Calculated properties

| Compound | Symmetry | Theory | Remark | Mixing energy relative to Rb$_2$CaThSe$_4$ and Cs$_2$CaThSe$_4$ in the P2/m structure [meV/atom] |
|---|---|---|---|---|
| monoclinic CaCsRbSe$_4$Th | P2/m, monoclinic | HSE06 | doubtful: it includes the strain energy of another functional's geometry | -0.644 |